Simulation summary

La2AgSi2(010) surface (space group C2/m), outermost layer La2AgSi2, subsurface La2AgSi2 | DFT-r2SCAN | surface energy γ: 1.24 J/m²
zircon-type LuVO4(101) surface (space group I41/amd), outermost layer Lu, subsurface 2 O | DFT-r2SCAN | surface energy γ: 1.06 J/m²
SrMg3Ga(100) surface (space group P21/m), outermost layer Mg, subsurface Sr | DFT-r2SCAN | surface energy γ: 0.65 J/m²
B2 YIr(111) surface (space group Pm-3m), outermost layer half a plane of Ir, subsurface Y | DFT-r2SCAN | surface energy γ: 1.65 J/m²
Ni2Sc2O7(100) surface (space group Fd-3m), outermost layer half a plane of Ni2Sc2, subsurface O | r²SCAN+U | surface energy γ: 2.72 J/m²
La2MoN4 (space group P21/c), (010) surface, ending in N over La and LaN2 | DFT-r2SCAN | surface energy γ: 1.02 J/m²
As2Se3 (space group Pnma), (100) surface, ending in Se over AsSe | r²SCAN+rVV10 | surface energy γ: 0.21 J/m²
MgHg2CdS4(102) surface (space group I-42m), outermost layer MgHg2CdS4, subsurface MgHg2CdS4 | r²SCAN+rVV10 | surface energy γ: 0.52 J/m²
L12-ordered CuAu3(100) surface, outermost layer half a plane of Au, subsurface CuAu | DFT-r2SCAN | surface energy γ: 1.21 J/m²
monoclinic FeGe(31-2) surface, outermost layer FeGe2, subsurface 2 Fe | DFT-r2SCAN | surface energy γ: 1.32 J/m²
Sr3Bi2O(010) surface (space group Cmcm), outermost layer Sr, subsurface Bi | r²SCAN+rVV10 | surface energy γ: 0.72 J/m²
Li2Mn(SO4)2 (space group P21/c), (100) surface, ending in O (out of SO) over S (out of SO) and O | r²SCAN+U | surface energy γ: 0.56 J/m²